Task: estimate the r²SCAN+rVV10 on rev-vdW-DF2 geometries result for an ordered monolayer of the phosphonic acid C11H23O3P (R-PO(OH)2 → RPO3H* + ½ H2, R = undec-10-enyl) on clean W(110) (packing density 4.04 molecules/nm², 2 per supercell) (remark: this kind of calculation missed its lab check; such changes were mostly too negative).
Answer: work function shift ΔΦ on coating -2.74 eV

Q: What does DD-RSH-CAM give for carbon replacing aluminum in Al8SbAs7 (space group #216) (ordered alloy, 16e site, 3 As + 1 Sb neighbours at a mean 2.49 Å) (remark: this method missed its lab check on levels)?
A: The 300 K emission peak width (FWHM) for capture of a VBM hole by the 0 charge state is 0.22 eV.